DFT results

weberite-type NbNd₃O₇ (Pnma), calculated at 300 K
functional: r2SCAN meta-GGA
frequency at 50% cumulative lattice thermal conductivity: 53 cm-1
frequency at 90% cumulative lattice thermal conductivity: 205 cm-1